{"compound": "low-density amorphous InGaZnO₄ (4.75 g/cm³)", "system": "O atom (bonded to 2 Ga and 1 Zn; 3.90 Å from the defect) at interstitial H (charge -1; as H on metal; nearest metals Zn at 1.6 Å, In at 2.1 Å, Zn at 2.1 Å, Ga at 3.0 Å and In at 3.2 Å)", "method": "DFT-r2SCAN", "remark": "such values missed their lab check; a learned potential made the glass; usually not the lowest form at this charge", "¹⁷O QCC (C_Q) [MHz]": 4.88, "η (EFG)": 0.31}